ordered AlP0.5As0.5 (No. 160) | DFT-LDA | electron band mass 0.31 m₀